{"formula": "InGaAs (In fraction 0.5625)/Al0.3125Ga0.6875As0.625Sb0.375 heterojunction on InP(001)", "xc": "HSE06 + spin-orbit coupling", "Ec(Al0.3125Ga0.6875As0.625Sb0.375) - Ec(In0.5625Ga0.4375As) [eV]": 0.692, "Ev(In0.5625Ga0.4375As) - Ev(Al0.3125Ga0.6875As0.625Sb0.375) [eV]": -0.211, "calculated energy gap of In0.5625Ga0.4375As [eV]": 0.601, "calculated energy gap of Al0.3125Ga0.6875As0.625Sb0.375 [eV]": 1.08}
{"formula": "InAs/Al0.5625Ga0.4375As0.4375Sb0.5625 heterojunction on InP(110)", "xc": "HSE06 + spin-orbit coupling", "Ec(Al0.5625Ga0.4375As0.4375Sb0.5625) - Ec(InAs) [eV]": 1.08, "Ev(InAs) - Ev(Al0.5625Ga0.4375As0.4375Sb0.5625) [eV]": -0.0401, "calculated energy gap of InAs [eV]": 0.375, "calculated energy gap of Al0.5625Ga0.4375As0.4375Sb0.5625 [eV]": 1.41}